α-cristobalite SiO2(101) with 4.9 single silanols per nm², reaction O-MoCl2(OH)2* + H2O → O-MoCl(OH)3* + HCl (co-reactant's ligand exchange; following O-H* + MoCl5 → O-MoCl4* + HCl and then O-MoCl4* + H2O → O-MoCl3(OH)* + HCl and then O-MoCl3(OH)* + H2O → O-MoCl2(OH)2* + HCl; the grafted Mo is bonded to one O of the surface), 1.63 nm² cell
functional: ωB97M-V//r2SCAN+rVV10 with a CCSD(T) cluster correction
remark: not checked against measurements
adsorption energy before reaction (negative if bound): -0.81 eV

otherwise hydrogen-covered (000-1) face of 4H-SiC with bilayer steps, reaction SiCl4(g) → SiCl3* + Cl* (dissociative adsorption) at two neighbouring atoms of a step's edge (bare Si and bare Si), 2.62 nm² surface cell
functional: RPBE//r2SCAN+rVV10
remark: not checked against measurements; a structure isn't fully relaxed; its electronic state is in doubt
adsorption energy before reaction (negative if bound): 0.19 eV
reaction energy ΔE, separated reactants → product: -1.81 eV